Simulation summary

HSEsol predicts that Ba<sub>2</sub>Zn<sub>2</sub>SiSn in P-6m2 has a density of states within about 0.2 eV of the Fermi energy of 0.230 states/eV per atom.

PET-OMat-S (machine-learned potential) gives ZnLa<sub>2</sub>Ca in P4/mmm (under biaxial strain of +0.8% in the (100) plane) a cell volume per atom of 34.1 A^3/atom.

PBEsol gives TlCdRhI6 in P312 a cell volume per atom of 37.3 A^3/atom.

r2SCAN predicts that GaBr2I in P63/mmc (-1.5% biaxial strain in the (11-20) plane, other dimensions held) has an E<sub>strained</sub> − E<sub>unstrained</sub> of 2.627 meV/atom and an average of the two in-plane principal stresses (tension taken as positive) of -0.711 GPa.

HSE06 gives PbSn<sub>3</sub>Rh<sub>2</sub> in Fmm2 a lowest Γ-point phonon frequency excluding acoustic modes (imaginary reported as negative) of 85.73 cm-1.

PBEsol predicts that Ag<sub>2</sub>CuAu<sub>3</sub> in C2/m (+3% axial strain along [010] at fixed cross-section) (remark: without LO-TO splitting) has a highest phonon wavenumber at q = 0 (without LO–TO splitting) of 167 cm-1.

HSE06 predicts that GaAlPdBa in R3m has a lowest Γ-point phonon frequency excluding acoustic modes (imaginary reported as negative) of 62.25 cm-1.

PBEsol predicts that NiPdO<sub>2</sub> in R-3m (under biaxial strain of +1% in the (0001) plane) has a density of states within about 0.2 eV of the Fermi energy of 0.624 states/eV per atom, an average electron speed at the Fermi level of 3.075 10⁵ m/s, an E<sub>strained</sub> − E<sub>unstrained</sub> of 2.019 meV/atom and an average of the two in-plane principal stresses (tension taken as positive) of 2.984 GPa.

r2SCAN gives Zr<sub>4</sub>CN<sub>3</sub> in Pm-3m (remark: without LO-TO splitting) a highest phonon wavenumber at q = 0 (without LO–TO splitting) of 534 cm-1.

WC gives Ag2HgSiS4 in I-42m a cell volume per atom of 21.8 A^3/atom.

LDA predicts that YRa2SbO6 in Fm-3m, #225 has an electron effective mass of 0.36 m0.

r2SCAN+D4+SOC predicts that ZnAgRbS<sub>2</sub> in C2/c has an electron effective mass of 0.22 m0.

PET-OMAD-S+D3(BJ) (machine-learned potential) gives Zn<sub>4</sub>BeS<sub>5</sub> in I-4m2 (under biaxial strain of +1.2% in the (001) plane) (remark: without LO-TO splitting) a highest phonon wavenumber at q = 0 (without LO–TO splitting) of 565 cm-1.

PBEsol gives silver perrhenate in I-4 a heat of formation of -1.17 eV per atom. Measurements on AgReO4 (I41/a) find a formation enthalpy of -176 kcal/mol (298 K).

mBEEF predicts that Al<sub>2</sub>AuPt<sub>2</sub>Ru in P-4m2 has a heat of formation of -0.35 eV per atom.

HSE06 predicts that InBiBa<sub>2</sub>S<sub>5</sub> in Cmc2<sub>1</sub> (remark: without LO-TO splitting) has a highest phonon wavenumber at q = 0 (without LO–TO splitting) of 346 cm-1.

MVS predicts that MgCdZn4Se4STe in P1 has a hole effective mass m<sub>h</sub>* harmonically averaged over directions of 0.469 m0.

MS2 gives NaGeH in P2<sub>1</sub>/m a calculated bandgap of 0.41 eV.

SevenNet-l3i5 (machine-learned potential) predicts that Na2LiN9 in C2/m has a K<sub>0</sub> of 30 GPa.

HSE06 gives Pb2Sn2SeS2Te in Cm a cell volume per atom of 28.6 A^3/atom.

MACE-MPA-0 (machine-learned potential) predicts that Rb<sub>3</sub>KCl<sub>4</sub>F<sub>4</sub> in Amm2 ([001]–[100] shear strain: +1.8%) has an E<sub>strained</sub> − E<sub>unstrained</sub> of 0.035 meV/atom and a shear stress of 0.024 GPa.

MACE-MPA-0 (machine-learned potential) gives InZn<sub>2</sub>AgSr in Imm2 a lowest Γ-point phonon frequency excluding acoustic modes (imaginary reported as negative) of 62.76 cm-1.

SevenNet-0+D3(BJ) (machine-learned potential) gives YLiOSe in R3m (remark: doubtful: it relaxed to a cell whose proportions differ from the given one's by over 8%) a second-order elastic constant C<sub>11</sub> of 97.66 GPa, a second-order elastic constant C<sub>12</sub> of 62.81 GPa, a second-order elastic constant C<sub>13</sub> of 38.04 GPa, a second-order elastic constant C<sub>33</sub> of 57.41 GPa and a second-order elastic constant C<sub>44</sub> of 15.13 GPa.

mBEEF gives TiZrSi in P4/nmm a density of states within about 0.2 eV of the Fermi energy of 0.823 states/eV per atom.